DFT results

## tetragonal BaWSe₄ (I4₁/amd), -1% equibiaxial strain in (001)
GGA-PBEsol results
remark: without LO-TO splitting
top zone-centre optical mode: 320 cm-1

## tetragonal K₂BaPtO₄ (I4̄m2)
MACE-MPA-0 (machine-learned potential) results
arithmetic mean of the Voigt and Reuss shear moduli: 19.24 GPa
polycrystalline Young's modulus (Hill): 50.79 GPa
c11: 102.1 GPa
c12: 50.64 GPa
c13: 18.62 GPa
c33: 65.59 GPa

## tetragonal Sr₂CaAl (P4mm)
r²SCAN results
electron-phonon resistivity at 300 K: 33.4 μΩ-cm

## monoclinic Nd₂O₃ (C2/m)
GGA-PBEsol results
a-axis length: 6.560 angstrom
length of lattice vector b: 3.767 angstrom
lattice constant c: 5.879 angstrom
volumetric mass density: 7.692 g cm⁻³
average nearest-neighbour interatomic distance: 2.340 angstrom
lattice angle β of the conventional cell: 90.14 °
experimental value: Nd2O3 (hexagonal, P-3m1): density = 7.24 g/cm³ (298 K)